First-principles data

When vanadium on the Zr site in tetragonal HfZr2TiO8 in P-42m, No. 111 (1 in 4) is calculated with DFT-PBEsol (remark: doubtful), the energy of substitution is 4.11 eV. When Sb substituting for Te (next to 3 W) in WMoTe4 in P-6m2 (under +1% of biaxial strain in the (0001) plane, 1 in 16) is calculated with rev-vdW-DF2, the energy of substitution is 1.14 eV. When Te on the S site in tetragonal Ta4SeS in P4mm, No. 99 (1 in 4) is calculated with DFT-PBEsol, the energy of substitution is 1.34 eV. When Si on the Al site in hexagonal Ti4InAlC2 in P-6m2, No. 187 (1 in 4) is calculated with PET-OMAD-S (machine-learned potential), the energy of substitution is -0.48 eV. When Bi substituting for Te (site 1 of 3) in WMoSeTe3 in P3m1 (1 in 12) is calculated with MACE-MPA-0 (machine-learned potential) (remark: doubtful: it includes the strain energy of another functional's geometry), the energy of substitution is 1.16 eV. We ran PET-MAD-S 1.6 (machine-learned potential) on C on the N site in δ′-dititanium nitride (1 in 10) and found that its energy of substitution is 2.03 eV. We ran DFT-PBE on vanadium on the W site in cubic ZrW2 in Fd-3m, No. 227 (1 in 16) and found that its energy of substitution is 0.09 eV. When In on the Cd site in a sheet of cadmium bromide (1 in 12) is calculated with PET-OMat-S (machine-learned potential), the energy of substitution is 0.72 eV. When Te on the Sb site in trigonal In3P2Sb in P3m1, No. 156 (1 in 4) is calculated with PET-OMat-S+D3(BJ) (machine-learned potential), the energy of substitution is -0.49 eV. When Ni on the Au site in rhombohedral Na3AuS2 in R-3c, No. 167 (1 in 4) is calculated with PET-OMat-S (machine-learned potential), the energy of substitution is 0.99 eV. When Sr on the Y site in trigonal YCuZnP2 in P3m1, No. 156 (1 in 6) is calculated with PET-OMat-S (machine-learned potential), the energy of substitution is 1.24 eV. We ran DFT-r2SCAN on Pb on the Ga site in rhombohedral GaSbP6 in R3m, No. 160 (under +2% of biaxial strain in the (0001) plane (on the ordered crystal's own axes), 1 in 4) (remark: doubtful: it includes the strain energy of another functional's geometry) and found that its energy of substitution is -0.05 eV. We ran DFT-PBEsol on Ag on the Au site (5-fold site) in orthorhombic ThAu2Al2 in Cmme, No. 67 (1 in 12) and found that its energy of substitution is 1.18 eV. We ran PET-OMat-S (machine-learned potential) on La on the Sr site in hexagonal SrPd5 in P6/mmm, No. 191 (1 in 6) and found that its energy of substitution is -1.38 eV. We ran DFT-PBEsol on vanadium on the Nb site (site 1 of 2) in monoclinic TaNb3Se8 in P2/m, No. 10 (1 in 6) and found that its energy of substitution is 0.25 eV. We ran optB86b-vdW on Bi on the Te site in trigonal Mo2SSe2Te in P3m1, No. 156 (under +1.6% of biaxial strain in the (0001) plane, 1 in 4) (remark: doubtful: it includes the strain energy of another functional's geometry) and found that its energy of substitution is 1.27 eV.